Calculated properties

[r²SCAN] Si3N4 in P31c, α-Si3N4-type structure, in tension along [0001], other stresses relaxed: Young's modulus E in the linear elastic regime = 422 GPa
[r²SCAN] Rh in Fm-3m, in compression along [110], other stresses relaxed: Young's modulus E in the linear elastic regime = 432 GPa
[r²SCAN] Ga2O3 in R-3c, corundum-type structure, in tension along [0001], other stresses relaxed: Young's modulus E in the linear elastic regime = 318 GPa
[r²SCAN] cubic SiC (silicon carbide) in F-43m, under [110] uniaxial compressive stress: Young's modulus E in the linear elastic regime = 492 GPa
[r²SCAN] cubic GaSb (gallium antimonide) in F-43m, under [110] uniaxial compressive stress: Young's modulus E in the linear elastic regime = 89 GPa
[GGA-PBEsol] hexagonal Co (cobalt) in P63/mmc, tensile loading in the [2-1-13] direction, uniaxial stress state: Young's modulus E in the linear elastic regime = 326 GPa